Computed values

Task: estimate the hybrid DFT (HSE06) result for S on O's site next to Ti on Hf's site in monoclinic HfO2 (space group P21/c) (charge +1, spin 1/2, on the O site with 3 Hf at a mean 2.08 Å, about C1 symmetry, nucleus: Hf with 6 O at 2.07 to 2.19 Å and 1 S at 2.49 Å, 2.49 Å from the atom with the most spin) (remark: this charge is never the stable one; the isotropic part lacks core polarization).
Answer: isotropic component of the ¹⁷⁷Hf hyperfine tensor -11.8 MHz and ¹⁷⁷Hf dipolar HFC A_dip (A∥ = A_iso + 2A_dip) -0.70 MHz